When Sc2BiS in R-3m, no. 166 is calculated with DFT-PBEsol, the Debye temperature derived from elastic moduli is 294.8 K.

When Ba2AuSe in Pmmn, no. 59 is calculated with DFT-r2SCAN, the Debye temperature derived from elastic moduli is 156.7 K.

When Rb4AlIn5 in I4mm is calculated with MACE-MPA-0 (machine-learned potential), the Debye temperature derived from elastic moduli is 125.3 K.

When Ir4Al3Sn3 in P2/m is calculated with PET-OMat-S (machine-learned potential), the Debye temperature derived from elastic moduli is 284.6 K.